r2SCAN+rVV10 run on otherwise H-passivated (110) surface of Si, band of the bend of SiH bonded to three Si (6 modes per cell) at the reacting site after the step AsH3(g) → AsH2* + H* (at two bonded surface atoms (bare Si and bare Si)), 1.3 nm² cell (remark: not checked against measurements; this method's intensities are noisy on Si and Ge, and weak ones by twofold or more; the product may have lower forms) finished: surface-normal component of the infrared intensity per cell = 3.3 km/mol
GGA-PBEsol run on amorphous SiO₂ surface carrying 4.1 × 10¹⁴ OH/cm², band of the symmetric Si-O stretch of O bonded to C and Si (mixed with the skeletal bend at Si bonded to C and three O; Si-C stretch of CH2 bonded to C and Si; one mode per cell) at the reacting site after the step O-H* + Si(nPr)(OMe)3 → O-Si(nPr)(OMe)2* + MeOH, 1.5 nm² cell (remark: not checked against measurements; one small patch, and a learned potential made the glass; the product may have lower forms) finished: surface-normal component of the infrared intensity per cell = 60 km/mol